Calculated properties

Crystal, System, Method, Remark, Result
"amorphous SiO2 after drying, with 1.4 free OH/nm² and exposed, strained Si centers", "C atom (in C5H7O2; bonded to 3 H and C; C-C 1.48 Å) of reacted acetylacetone (enol) (split into C5H7O2 (on Si) and H (on O)), surface coverage 0.69 nm⁻²", PBEsol ΔSCF on r2SCAN+rVV10 geometries, "not checked against measurements; one small patch, and a learned potential made the glass; the surface is metastable, as it has a lower form; other products may be lower", "core-level C 1s binding-energy shift (relative to C bonded to 3 H and C in gaseous Hacac, 1.49 Å from its heavy neighbour) 0.53 eV"
am-Al2O3 with a surface OH concentration of 7.2 per nm², "C atom (bonded to 3 H and N; one of 6 alike) of intact adsorbed Al(NMe2)3, surface coverage 0.90 nm⁻²", PBEsol ΔSCF on r2SCAN+rVV10 geometries, "not checked against measurements; one small patch, and a learned potential made the glass; the surface is metastable, as it has a lower form; at best metastable, as a reacted form is lower; a bond of the surface opens", core-level C 1s binding-energy shift (relative to C bonded to 3 H and N in gaseous Al(NMe2)3) -0.41 eV